Calculations on Ga4 S1 Sn2 Te1 (I4̄, tetragonal) with DFT (LDA) (remark: doubtful: it includes the strain energy of another functional's geometry) yield an E_mix (ref. Ga₂SnTe and Ga₂SnS, both I4̄2d) of 10.80 meV per atom.